First-principles data

* non-crystalline In-Ga oxide of metal composition In:Ga = 1:1, In atom (bonded to 6 O; 2.73 Å from the defect) at an O vacancy holding one H (charge -1; as H on metal; the missing O was bonded to 3 In and 1 Ga; nearest metals Ga at 1.7 Å, In at 2.0 Å, In at 2.4 Å, In at 2.7 Å and In at 2.9 Å): DFT-r2SCAN (remark: not checked against measurements; a learned potential made the glass; the structure isn't a minimum in HSE06; it may ionize in a larger cell; metals trap two of the electrons, and in HSE06 such forms are almost never as stable as charge +1; without the cell's charged background, about 0.2 eV higher per unit of positive charge; with the core hole its sign may differ) initial-state In 1s core-level binding energy shift relative to the In average in the defect-free film -0.18 eV, initial-state ΔBE(In 1s) vs. the same atom without the defect 0.03 eV
* amorphous InGaZnO_x (In/Ga/Zn molar ratio 2/1/1), In atom (with a share of the trapped electrons; neighbours O at 2.16, 2.24, 2.26 and 2.27 Å; nearest metal In at 2.87 Å; 1.71 Å from the defect) at an O vacancy with one H 2.6 Å away (charge -1; as H on metal; the missing O was bonded to 3 In; the metals nearest to the vacant site are In at 1.7 Å, In at 1.8 Å, In at 2.3 Å, In at 3.1 Å and Ga at 3.4 Å): DFT-r2SCAN (remark: not checked against measurements; a learned potential made the glass; it may ionize in a larger cell; metals trap two of the electrons, and in HSE06 such forms are almost never as stable as charge +1; without the cell's charged background, about 0.2 eV higher per unit of positive charge; with the core hole its sign may differ) initial-state In 1s core-level binding energy shift relative to the In average in the defect-free film 0.10 eV, initial-state ΔBE(In 1s) vs. the same atom without the defect 0.06 eV
* amorphous InGaZnO_x (In/Ga/Zn molar ratio 3/2/1), In atom (bonded to 5 O; to 6 O without the defect; 2.94 Å from the defect) at interstitial H (charge -1; as H on metal; nearest metals In at 1.8 Å, Ga at 2.4 Å, Ga at 2.9 Å, In at 2.9 Å and Zn at 3.0 Å): DFT-r2SCAN (remark: not checked against measurements; a learned potential made the glass; usually not the lowest form at this charge; without the cell's charged background, about 0.2 eV higher per unit of positive charge; with the core hole its sign may differ) initial-state In 1s core-level binding energy shift relative to the In average in the defect-free film 0.04 eV, initial-state ΔBE(In 1s) vs. the same atom without the defect -0.06 eV
* amorphous InGaZnO_x (In/Ga/Zn molar ratio 3/1/1), In atom (bonded to 3 O and 2 H; to 5 O without the defect; 1.85 Å from the defect) at an O vacancy holding two H (charge 0; as two H on metals; the missing O was bonded to 2 In and 1 Ga; nearest metals In at 1.8 Å, Ga at 2.0 Å, In at 2.9 Å, Zn at 3.1 Å and In at 3.3 Å): DFT-r2SCAN (remark: not checked against measurements; a learned potential made the glass; includes a lasting rearrangement of the glass; with the core hole its sign may differ) initial-state In 1s core-level binding energy shift relative to the In average in the defect-free film 0.81 eV, initial-state ΔBE(In 1s) vs. the same atom without the defect 0.49 eV
* non-crystalline In-Zn oxide of metal composition In:Zn = 1:2, In atom (bonded to 4 O and 1 H; to 5 O without the defect; 1.84 Å from the defect) at an O vacancy with one H 2.6 Å away (charge -1; as H on metal; the missing O was bonded to 2 In and 1 Zn; the metals nearest to the vacant site are Zn at 1.7 Å, In at 1.7 Å, In at 1.9 Å, In at 3.2 Å and Zn at 3.7 Å): DFT-r2SCAN (remark: not checked against measurements; a learned potential made the glass; metals trap two of the electrons, and in HSE06 such forms are almost never as stable as charge +1; without the cell's charged background, about 0.2 eV higher per unit of positive charge; with the core hole its sign may differ) initial-state In 1s core-level binding energy shift relative to the In average in the defect-free film 0.04 eV, initial-state ΔBE(In 1s) vs. the same atom without the defect 0.02 eV
* amorphous form of In2O3, In atom (bonded to 6 O; 3.08 Å from the defect) at two interstitial H from a split H2 (charge 0; as one H on metal and a hydroxyl; the metals nearest to either H are In at 1.9 Å, In at 2.1 Å, In at 2.6 Å, In at 2.6 Å and In at 3.1 Å): DFT-r2SCAN (remark: not checked against measurements; a learned potential made the glass; includes a lasting rearrangement of the glass; with the core hole its sign may differ) initial-state In 1s core-level binding energy shift relative to the In average in the defect-free film -0.29 eV, initial-state ΔBE(In 1s) vs. the same atom without the defect -0.45 eV
* amorphous InGaZnO_x (In/Ga/Zn molar ratio 4/1/1), In atom (bonded to 5 O; 3.90 Å from the defect) at an O vacancy holding two H (charge +2; as one H on metal and a hydroxyl; the missing O was bonded to 3 In and 1 Zn; nearest metals In at 2.1 Å, In at 2.3 Å, Zn at 2.3 Å, In at 2.6 Å and Ga at 3.3 Å): DFT-r2SCAN (remark: not checked against measurements; a learned potential made the glass; without the cell's charged background, about 0.2 eV higher per unit of positive charge; with the core hole its sign may differ) initial-state In 1s core-level binding energy shift relative to the In average in the defect-free film 0.15 eV, initial-state ΔBE(In 1s) vs. the same atom without the defect 0.08 eV
* non-crystalline In-Zn oxide of metal composition In:Zn = 1:1, In atom (bonded to 5 O; 3.09 Å from the defect) at interstitial H (charge -1; as H on metal; nearest metals In at 1.8 Å, Zn at 2.6 Å, In at 3.1 Å, Zn at 3.1 Å and Zn at 3.1 Å): DFT-r2SCAN (remark: not checked against measurements; a learned potential made the glass; usually not the lowest form at this charge; without the cell's charged background, about 0.2 eV higher per unit of positive charge; with the core hole its sign may differ) initial-state In 1s core-level binding energy shift relative to the In average in the defect-free film 0.09 eV, initial-state ΔBE(In 1s) vs. the same atom without the defect 0.18 eV
* non-crystalline In-Zn oxide of metal composition In:Zn = 1:3, In atom (bonded to 4 O and 1 H; to 5 O without the defect; 1.87 Å from the defect) at interstitial H (charge -1; as H on metal; nearest metals Zn at 1.6 Å, In at 1.9 Å, Zn at 2.7 Å, Zn at 3.0 Å and Zn at 3.1 Å): DFT-r2SCAN (remark: not checked against measurements; a learned potential made the glass; usually not the lowest form at this charge; without the cell's charged background, about 0.2 eV higher per unit of positive charge; with the core hole its sign may differ) initial-state In 1s core-level binding energy shift relative to the In average in the defect-free film -0.04 eV, initial-state ΔBE(In 1s) vs. the same atom without the defect -0.04 eV
* amorphous In-Ga-Zn oxide (In:Ga:Zn = 2:1:2), In atom (bonded to 5 O; 3.28 Å from the defect) at interstitial H (charge +1; as a hydroxyl; nearest metals In at 2.6 Å, Zn at 2.7 Å, In at 2.7 Å, Ga at 2.7 Å and In at 3.0 Å): DFT-r2SCAN (remark: not checked against measurements; a learned potential made the glass; without the cell's charged background, about 0.2 eV higher per unit of positive charge; with the core hole its sign may differ) initial-state In 1s core-level binding energy shift relative to the In average in the defect-free film 0.63 eV, initial-state ΔBE(In 1s) vs. the same atom without the defect 0.19 eV
* non-crystalline In-Zn oxide of metal composition In:Zn = 2:1, In atom (bonded to 4 O; 3.05 Å from the defect) at an O vacancy holding two H (charge +2; as one H on metal and a hydroxyl; the missing O was bonded to 4 In; nearest metals In at 1.9 Å, In at 2.0 Å, In at 2.4 Å, In at 2.6 Å and In at 3.3 Å): DFT-r2SCAN (remark: not checked against measurements; a learned potential made the glass; includes a lasting rearrangement of the glass; without the cell's charged background, about 0.2 eV higher per unit of positive charge; with the core hole its sign may differ) initial-state In 1s core-level binding energy shift relative to the In average in the defect-free film 0.72 eV, initial-state ΔBE(In 1s) vs. the same atom without the defect 0.07 eV
* amorphous In-Ga-Zn oxide (In:Ga:Zn = 5:1:6), In atom (bonded to 6 O; 2.59 Å from the defect) at interstitial H (charge -1; as a hydroxyl; nearest metals In at 2.6 Å, In at 2.6 Å, In at 2.6 Å, Ga at 2.7 Å and Zn at 2.9 Å): DFT-r2SCAN (remark: not checked against measurements; a learned potential made the glass; it may ionize in a larger cell; metals trap two of the electrons, and in HSE06 such forms are almost never as stable as charge +1; includes a lasting rearrangement of the glass; without the cell's charged background, about 0.2 eV higher per unit of positive charge; with the core hole its sign may differ) initial-state In 1s core-level binding energy shift relative to the In average in the defect-free film 0.05 eV, initial-state ΔBE(In 1s) vs. the same atom without the defect 0.02 eV